Computed values

silicon dangling bond back-bonded to three O atoms with an F atom added, near the interface of SiO2 on silicon(111), 4.8 Å from interface 2 on the amorphous SiO2 side
functional: DFT-HSE06
remark: one site in one model; the site was built around H, so may be tight; a lower structure may be missing; not checked against measurements
F dissociation energy to an interstitial site 4.2 Å into a-SiO2, E_F at the Si VBM (positive if bound): 5.00 eV
F binding energy, E_F at the center of the Si band gap, reference interstitial F 4.2 Å into amorphous SiO2, positive when bound: 4.45 eV
binding energy of F referenced to interstitial F (4.2 Å into the amorphous SiO2), Fermi energy at the CBM of Si, positive = bound: 3.89 eV